YAu2Ga2 (space group I4/mmm, tetragonal); r2SCAN; mean Y Bader volume: 16.0 Å3; mean Au Bader volume: 25.7 Å3; mean Ga Bader volume: 15.5 Å3
TlEuW2O8 (space group C2/c, monoclinic); r2SCAN; W–O nearest-neighbor distance: 1.78 Å; Eu–O nearest-neighbor distance: 2.34 Å; Tl–O nearest-neighbor distance: 2.82 Å
ScPd2AgGa2 (space group P-3m1); r2SCAN; 4s-projected electron count per Ga site in the occupied bands: 1.3; occupied Ga 4s band centre relative to EF: -6.81 eV; 4p-projected electron count per Ga site in the occupied bands: 2.4; occupied Ga 4p band centre relative to EF: -3.23 eV
PdAgZnGa (space group F-43m); r2SCAN; free-carrier plasma energy without interband screening: 8.50 eV; lowest plasmon energy: 12.11 eV; −ε1/ε2 at 633 nm: 2.1; solar absorptance αs (opaque): 24 %; T_lum (film thickness 10 nm): 52 %; average imaginary part of the interband relative permittivity (800–2500 nm): 4.6
KRuP (space group P4/nmm, tetragonal); r2SCAN+rVV10; mean K Bader volume: 29.3 Å3; mean Ru Bader volume: 17.3 Å3; mean P Bader volume: 34.6 Å3
Mn4SiAsP2 (space group Pmm2, orthorhombic); r2SCAN; second-order elastic constant C11: 145 GPa; second-order elastic constant C12: 52.1 GPa; second-order elastic constant C13: 41.3 GPa; second-order elastic constant C22: 179 GPa; second-order elastic constant C23: 56.0 GPa; second-order elastic constant C33: 156 GPa
Tl2PbCl8 (space group C2/m, monoclinic); r2SCAN+rVV10; density of states effective mass for electrons: 1.3 m₀; NC (300 K): 3.6e+19 cm⁻³; CB1–CB2 separation: 0.02 eV; hole effective mass mh*: 3.6 m₀; effective hole mass for density of states calculations: 8.1 m₀; effective density of states for holes at room temperature: 5.8e+20 cm⁻³
NaLiCd2Cl6 (space group R3); r2SCAN; density of states effective mass for electrons: 0.45 m₀; NC (300 K): 7.6e+18 cm⁻³; CB1–CB2 separation: 2.80 eV; hole effective mass mh*: 4.5 m₀; effective hole mass for density of states calculations: 17 m₀; effective density of states for holes at room temperature: 1.7e+21 cm⁻³
alpha-ferrous molybdate; r2SCAN+U; mean Fe Bader volume: 9.4 Å3; mean Mo Bader volume: 9.3 Å3; mean O Bader volume: 14.2 Å3
Ba5CaTe6 (space group C2/m, monoclinic); r2SCAN+rVV10; calculated minimum direct band gap: 2.28 eV; calculated band gap with SOC: 1.62 eV
Ba2MgAu3Zn4 (space group P-4m2); r2SCAN; density of states at the Fermi level with spin-orbit coupling: 0.45 per eV per atom
NbMnPd14 (space group P4/mmm, tetragonal); r2SCAN; cell volume per atom: 15 Å³ per atom
NdGdH2Cl4 (space group P-6m2); HSE06 (remark: 4f levels left out); calculated bandgap: 5.2 eV
ZnCrSF5 (space group P1, triclinic); r2SCAN+U; Cr–F nearest-neighbor distance: 1.89 Å; minimum S–S interatomic distance: 1.93 Å; Zn–F nearest-neighbor distance: 1.93 Å; S–F nearest-neighbor distance: 1.95 Å
ordered Sr0.75Ca0.25FeO3 (space group Amm2, orthorhombic); HSE06; calculated band gap in one spin channel: 1.98 eV
NaCaAcBr6 (space group P-31c, trigonal); r2SCAN+rVV10; enthalpy of formation: -2.2 eV atom⁻¹
Y5In2Sn (space group I4/mcm, tetragonal); r2SCAN; net magnetic moment μ: 0.1 μB/atom
ordered Sr0.8Ca0.2Mg (space group P4/mmm, tetragonal); r2SCAN; enthalpy of formation: -0.1 eV atom⁻¹
Mg2PdAgAu4 (space group P4/mmm); r2SCAN; Pd-4d N(EF) per eV per Pd atom: 0.23; Ag-4d N(EF) per eV per Ag atom: 0.030; Au-5d N(EF) per eV per Au atom: 0.083
Rh3Zn8 (space group C2/m, monoclinic); r2SCAN; unscreened plasma frequency: 4.94 eV; rms band velocity at the Fermi level: 5.89 ×10⁵ m/s; interconnect figure of merit ρλ: 12.4 ×10⁻¹⁶ Ω m²; minimum plasma frequency: 3.84 eV; maximum plasma frequency: 5.42 eV; product of resistivity and electron mean free path along the most favourable axis: 10.3 ×10⁻¹⁶ Ω m²
Sc12Co6Sb (space group Im-3, cubic); r2SCAN; Sc-3d N(EF) per eV per Sc atom: 0.45; Co-3d N(EF) per eV per Co atom: 0.38; Sb-5s N(EF) per eV per Sb atom: 0.007; Sb-5p N(EF) per eV per Sb atom: 0.069
ordered Cs0.5Li0.5NpSe2 (space group Cmcm, orthorhombic); r2SCAN+rVV10; occupied Se 4p band centre relative to the VBM: -2.86 eV
YScPtAu (space group F-43m, cubic); r2SCAN; cell volume per atom: 20 Å³ per atom
BaAg3Si (space group I4mm, tetragonal); r2SCAN; Ag–Si nearest-neighbor distance: 2.56 Å; Ba–Ag nearest-neighbor distance: 3.40 Å
BaPtAg2In4 (space group R-3m, rhombohedral); r2SCAN; imaginary part of the interband dielectric function at 3 eV: 10; imaginary part of the interband dielectric function at 5 eV: 4.1
MnPF (space group P-1, triclinic); r2SCAN; ∂Eg/∂p: 5.4 meV/GPa; calculated derivative of the band gap with respect to ln V: -0.31 eV; calculated slope of the minimum direct gap vs. ln(V/V0): -0.51 eV; logarithmic derivative of the magnetic moment with respect to volume: 0.31; modulus of hydrostatic compression: 56.9 GPa
BaHg2TcF8 (space group P-1, triclinic); r2SCAN; average QTAIM charge of Ba: 1.77 e; average QTAIM charge of Hg: 0.73 e; average QTAIM charge of Tc: 2.40 e; average QTAIM charge of F: -0.70 e
C13H10N4O (space group P-1, triclinic); HSE06; calculated minimum direct band gap: 2.99 eV; calculated band gap with SOC: 2.98 eV
C22H19NOSe (space group P1); r2SCAN+rVV10; energy separation between the two highest valence bands: 0.44 eV
Y2Ni3PtIn2 (space group P3m1, trigonal); r2SCAN; 5s-projected electron count per In site in the occupied bands: 1.2; occupied In 5s band centre relative to EF: -6.26 eV; 5p-projected electron count per In site in the occupied bands: 2.3; occupied In 5p band centre relative to EF: -2.93 eV
Sc2Rh4ZnIn (space group R-3m, rhombohedral); r2SCAN; unscreened plasma frequency: 4.17 eV; rms band velocity at the Fermi level: 5.52 ×10⁵ m/s; interconnect figure of merit ρλ: 16.4 ×10⁻¹⁶ Ω m²; minimum plasma frequency: 4.01 eV; maximum plasma frequency: 4.25 eV; product of resistivity and electron mean free path along the most favourable axis: 15.9 ×10⁻¹⁶ Ω m²
Au2Se (space group P4/nmm, tetragonal); r2SCAN+rVV10; Au–Se nearest-neighbor distance: 2.52 Å